Simulation summary

According to r2SCAN+rVV10, a surface Al atom (bonded to 8 Al, and to C of the adsorbate; 0.2 Å above the adsorbate-free surface's top heavy atom; one of 2 alike) beside the adsorbed product of the step Me* → CH2* + H* (earlier: Me is adsorbed alone) on adsorbate-free Al(111) (coverage 0.91 per nm²) (remark: the product may have lower forms) has a shortest bond length Al-Al of 2.74 Å, a longest bond length Al-Al of 2.97 Å and a bond length Al-C (to the adsorbate) of 2.00 Å.

According to HSE06 ΔSCF on r2SCAN+rVV10 geometries, a surface O atom (bonded to Ti, and to Mg of the adsorbate; 0.3 Å below the adsorbate-free surface's top heavy atom) beside the adsorbed product of the step O-H* + MgCp2 → O-Mg(C5H5)* + CpH on OH-terminated anatase TiO2(001) (4.7 terminal OH nm⁻²) (coverage 0.78 per nm²) (remark: its lab check passed, but had no case like this; the real surface's full reconstruction is left out; the product may have lower forms) has a core-level O 1s binding energy (from the vacuum level of the adsorbate-free surface, calibrated to one measured line) of 535.12 eV and a core-level O 1s binding-energy shift (relative to the substrate's own line) of -0.63 eV.

At the HSE06 level, a pair made of phosphorus substituting for silicon and a vacancy on the zirconium sublattice (PSi–VZr) in zircon (ZrSiO4) (charge 0, spin 1/2, about C1 symmetry, nucleus: O with 1 Si at 1.70 Å and 1 Zr at 2.38 Å, with the most spin) (remark: this charge is never the stable one) shows an isotropic ¹⁷O hyperfine coupling a of -40.3 MHz, an axial ¹⁷O hyperfine coupling b (A∥ = a + 2b) of -131 MHz, a quadrupole coupling eQVzz/h of ¹⁷O of -14.9 MHz, a field-gradient asymmetry η of 0.36, a net spin on the atom (in its Voronoi cell) of 0.893 electrons and a net s spin on the atom (in its PAW sphere) of 0.011 electrons.

According to r2SCAN-D4/SMD//B3LYP-D4, B–O bond cleavage in B(OH)2-OSi(OH)3 (a borosilicate glass cluster model) by HF2⁻ in aqueous solution (2 further explicit waters, etchant at 1 mol/L, associative path) (remark: this method missed its lab check) has a Gibbs energy barrier at 25 °C (largest rise from the reactants or any minimum reached first) of 37.2 kJ/mol and a log10 of the Eyring rate per bond in s⁻¹ (25 °C, 1 mol/L of etchant) of 6.3.